interstitial H near the interface of SiO2 on Si(001) under 1.5% biaxial compression, 5.7 Å inside a-SiO2 from interface 1, coordinated by 1 O (q = +1) or 1 Si (q = -1)
functional: hybrid DFT (HSE06)
remark: one site in one model; shallow levels aren't counted
stable charge state q for EF = EV (Si): 1 e
equilibrium defect charge for the Fermi level at EC of Si: -1 e

interstitial H near the interface of HfO2/SiO2 on Si(001), 6.5 Å into the Si from interface 1, the upper (001) face of Si against SiO2, bonded to 2 Si at charge +1, bonded to 1 Si at charge -1
functional: TASK
remark: one site in one model; shallow levels aren't counted; its depth differs with its charge
stable charge state q for EF = EV (Si): 1 e
equilibrium defect charge for the Fermi level at EC of Si: -1 e